Simulation summary

Calculations on Ti₃Ru₂ [P4/mmm] with HSE06 hybrid DFT yield a density of states within about 0.2 eV of the Fermi energy of 0.388 states/eV per atom.
Calculations on substitutional Sb on the As site in Sr₅BiAs₂ [Fmmm] (site fraction 1/8) with DFT (PBEsol) yield a ΔE_sub of 0.4 eV.
With DFT-LDA, we obtain for a (1 1 0) slab of caesium peroxide [Cmce] (slab thickness = 8.0 Å) an E_vac − E_VBM of 1.7 eV.
Calculations on cubic perovskite SrFeO3 [Pm-3m] with r2SCAN+rVV10 yield a density of states within about 0.4 eV of the Fermi energy of 0.171 states/eV per atom, an electron spin polarization in an energy window around E_F of 3.83 % and a maximum local spin moment of 3.226 μ_B. As measured, SrFeO3 (Pm-3m) has an ordered moment of 2.7 μB (cubic perovskite, for Fe, spiral order, near-stoichiometric oxygen).
With DFT (PBEsol), we obtain for a (001) film of MnBiSe2Br (about 13 Å thick) (remark: not the ground state) a lattice constant a of 3.982 Å, a cell parameter along the b axis of 9.763 Å, an average nearest-neighbor distance ⟨d_NN⟩ of 2.630 Å and a height difference Δz between the highest and lowest atoms of 11.13 Å.
With DD-PBE0, we obtain for substitutional Bi on the S site (next to 1 Li) in Li₂ThTl₂S₄ [C2/m] (site fraction 1/16) (remark: doubtful: the run may have ended in a false, metastable or unconverged electronic or spin state) a calculated largest energy gap near the Fermi level of 1.121 eV, a calculated E_LUMO − E_HOMO of 0.000 eV, a total spin magnetic moment of the cell of 0.500 μ_B and a maximum local spin moment of 0.191 μ_B.
Calculations on the (11-20) surface of Ti3WAl2C2 [P3m1] (6.0 Å film) with r2SCAN meta-GGA yield a surface energy per unit area of 2.7 J/m^2.
Calculations on Ba substituting for Rb (site 1 of 2) in Rb2GeF6 [P63mc] (1 in 8) with DD-r2SCANH yield a calculated largest energy gap near the Fermi level of 5.451 eV, a calculated E_LUMO − E_HOMO of 4.886 eV, a total spin magnetic moment of the cell of 1 μ_B and a maximum local spin moment of 0.299 μ_B.
Calculations on a (1 0 0) slab of CdHg₂SeTe₂ [Imm2] (slab thickness = 4.5 Å) with HISS+SOC yield an E_vac − E_CBM of 3.8 eV.
With HSE06 hybrid DFT, we obtain for a neutral C interstitial defect in RuRhPt₆ [P4/mmm] (cell size N_atoms = 32) a density of states within about 0.4 eV of the Fermi energy of 0.973 states/eV per atom.
With PET-OMat-S (machine-learned potential), we obtain for In4N3As [P3m1] a V/N of 19 Å³ per atom.
Calculations on a (101̄1) slab of SrBi₂O₆ [P6₃/mcm] (slab thickness = 6.6 Å) with EV93 yield a calculated bandgap of 1.1 eV. Experimentally, bulk SrBi2O6 (P-31m) has an optical gap of 2.0 eV (diffuse reflectance).
With r2SCAN meta-GGA, we obtain for Ta4Pd [P-1] a lattice constant a of 3.384 Å, a cell parameter along the b axis of 5.346 Å, a lattice parameter c of 5.351 Å, a density of 15.82 g cm⁻³, an average nearest-neighbor distance ⟨d_NN⟩ of 2.813 Å and an average distance from Pd to its 14 nearest neighbors of 3.025 Å.
With PET-OMAD-S+D3(BJ) (machine-learned potential), we obtain for CdZn₃S₄ [R3m] an E_form of -0.8 eV/atom.
Calculations on Cd₆Hg₁₂Zn₃Te₁₉I₂ [Cm] (closely spaced dopants) with r2SCAN+D4 (remark: doubtful: it includes the strain energy of another functional's geometry) yield a pair association energy (negative favors association) of 0.439 eV.
With HSE06 hybrid DFT, we obtain for the (110) surface of ScZr4Ru5 [P4/mmm] (9.1 Å film) (remark: doubtful: it includes the strain energy of another functional's geometry) a surface energy per unit area of 2.5 J/m^2.
Calculations on substitutional Ag on the Ti site in B2 TiCo [Pm3̄m] (25% Ag-doped) with DFT (PBEsol) yield a density of states within about 0.4 eV of the Fermi energy of 0.777 states/eV per atom, a total spin magnetic moment of the cell of 0.000 μ_B and a maximum local spin moment of 0.000 μ_B.
With r2SCAN meta-GGA, we obtain for Ge substituting for B (site 1 of 2) in Ga2AlB2As5 [Cm] (1 in 12) a lattice constant a of 19.79 Å, a cell parameter along the b axis of 3.802 Å, a lattice parameter c of 5.290 Å, an average distance from the impurity site to the 4 nearest atoms of 2.464 Å and a change in cell volume per atom of 1.729 %.
Calculations on Ca2PtAs2 [C2/m] with r2SCAN meta-GGA yield an E_form of -1.1 eV/atom.
Calculations on WMo₄Si₃ [I4/mcm] with HSE06 hybrid DFT (remark: doubtful: it includes the strain energy of another functional's geometry) yield an E_form of -0.4 eV/atom.
With OFR2, we obtain for a neutral Si-on-Al antisite in CaIrAl4Si2 [P4/mmm] (32-atom cell) a density of states within about 0.4 eV of the Fermi energy of 0.227 states/eV per atom.
Calculations on Sc₂Rh₅P₂ [P4/mmm] with r2SCAN+SOC yield a density of states within about 0.4 eV of the Fermi energy of 0.488 states/eV per atom.
With r2SCAN+SOC, we obtain for the (110) surface of Ir4Rh5 [I4/mmm] (11.4 Å film) (remark: doubtful: it includes the strain energy of another functional's geometry) a surface energy per unit area of 3.0 J/m^2.
With r2SCAN meta-GGA, we obtain for a (101̄0) slab of Co₅Al [P6̄2m] (slab thickness = 7.4 Å) a work function φ of 4.5 eV.